[DFT (r2SCAN)] Ti₃Ge [I-4]: formation energy = -0.49 eV/atom
[r2SCAN+rVV10] ordered Sn₀.₁₂₅Ge₀.₅Si₀.₃₇₅ [Amm2]: formation energy = 0.06 eV/atom
[hybrid DFT (HSE06)] HgCaO₂ [R-3m]: formation energy = -1.77 eV/atom
[HSE06+D3] InSeO₅H [P2₁/c]: formation energy = -1.08 eV/atom
[hybrid DFT (HSE06)] PbSi₂O₅ [P2₁/c]: formation energy = -2.48 eV/atom
[r2SCAN+rVV10] InMoB [Cmcm]: formation energy = -0.17 eV/atom
[DFT (r2SCAN)] Hf2TlB3 [P-3m1]: formation energy = -0.74 eV/atom
[r2SCAN+rVV10] MnIn17Ga18As35Se [Pm]: formation energy = -0.38 eV/atom
[DFT (r2SCAN)] MgIr2O6 [P321]: formation energy = -1.26 eV/atom
[DFT (r2SCAN)] Mg2Pd2In [P4/mbm]: formation energy = -0.58 eV/atom
[r2SCAN+rVV10] (CO2)(TeF6) [P-1]: formation energy = -1.98 eV/atom
[hybrid DFT (HSE06)] Ca₁₀As₆O₂₆ [P-3]: formation energy = -2.34 eV/atom
[DFT (r2SCAN)] Ba₃AgP₈F₄₈ [F222]: formation energy = -2.96 eV/atom
[r2SCAN+rVV10] Zr5PbB8Bi [P3m1]: formation energy = -0.88 eV/atom
[r2SCAN+U+rVV10] ilmenite cadmium titanium oxide [R-3]: formation energy = -2.56 eV/atom; vs observed: formation enthalpy -1186.6 kJ/mol (hexagonal, 298 K)
[DFT (r2SCAN)] Ca6Dy4As6S3 [C2/m]: formation energy = -1.81 eV/atom
[hybrid DFT (HSE06)] tellurium trioxide [Im-3]: formation energy = -0.75 eV/atom; vs observed: TeO3 (R-3c): formation enthalpy -348 kJ/mol, or -0.902 eV/atom (298 K)
[r2SCAN+rVV10] GaTeI [Pnnm]: formation energy = -0.48 eV/atom
[DFT (r2SCAN)] Ti₂RhTe₄ [C2/m]: formation energy = -0.71 eV/atom
[DFT (r2SCAN)] Mo₆ThSe₈ [R-3]: formation energy = -0.86 eV/atom
[DFT (r2SCAN)] La4Gd12Al16O47 [Pm]: formation energy = -3.54 eV/atom
[DFT (r2SCAN)] BaTa₂O₁₁P₂ [R32]: formation energy = -2.96 eV/atom
[DFT (r2SCAN)] LaYAl2O6 [Pmn21]: formation energy = -3.60 eV/atom
[r2SCAN+rVV10] Se₁₀O₁₉ [Pmc2₁]: formation energy = -0.70 eV/atom
[r2SCAN+rVV10] PbLa3Sb4S12 [P1]: formation energy = -1.13 eV/atom
[HSE06+D3] ordered In₀.₂₅Ga₀.₂₅Al₀.₅Sb [I-42m]: formation energy = -0.16 eV/atom
[r2SCAN+rVV10] LiSrSc2Zn6 [R3m]: formation energy = -0.30 eV/atom
[DFT (r2SCAN)] ReMo₅YSe₈ [P1]: formation energy = -0.83 eV/atom
[DFT (r2SCAN)] GdOHSe [P2₁/m]: formation energy = -2.14 eV/atom
[DFT (r2SCAN)] potassium hexafluoroarsenate [R-3]: formation energy = -2.62 eV/atom
[DFT (r2SCAN)] SnHf₃O₈ [P2]: formation energy = -3.31 eV/atom
[r2SCAN+rVV10] MgBa₂H₆ [Fm-3m]: formation energy = -0.57 eV/atom